monoclinic YSc3Hf2N6 (space group C2/m)
functional: r2SCAN
Y 4d orbital occupancy per atom: 1.6
EF-referenced center of mass of the occupied Y 4d partial DOS: -4.18 eV
Sc 3d orbital occupancy per atom: 1.5
EF-referenced center of mass of the occupied Sc 3d partial DOS: -3.93 eV
Hf 5d orbital occupancy per atom: 2.2
EF-referenced center of mass of the occupied Hf 5d partial DOS: -4.68 eV

orthorhombic ScCu6Al6 (space group Immm)
functional: r2SCAN
mean Bader effective charge QB of Sc: 1.48 e
mean Bader effective charge QB of Cu: -1.19 e
mean Bader effective charge QB of Al: 0.94 e